First-principles data

BEEF-vdW run on ordered TaW₀.₅Mo₀.₅(110) surface in P4/mmm, 4.5 Å thick layer finished: work function = 4.78 eV
DFT-LDA run on CoNi₄(001) surface in I4/m, 6.9 Å thick layer finished: work function = 4.92 eV